Calculated properties

When PbRhTiLi (F$\bar{4}$3m) is calculated with DFT (LDA), the V/N is 15 Å^3/atom.
We ran PET-OMat-S (machine-learned potential) on PdCo$_{2}$Ni (P4mm) and found that its min. optical phonon freq. at Γ (imag. as negative) is 119.2 cm^-1.